First-principles data

rev-vdW-DF2 predicts that gaseous Rh(C8H12)(C9H7) (C8H12 has SMILES CC1=C(C)C(C)=C1C, C9H7 has SMILES c1cc[c-]2cccc2c1) (from the crystal with space group P21, 2 formula units per primitive cell, hypothetical packing copied from the Co analogue) has a μ of 2.30 D, a lowest harmonic vibrational frequency of 15 cm^-1 and an average rhodium–carbon bond length of 2.190 Å.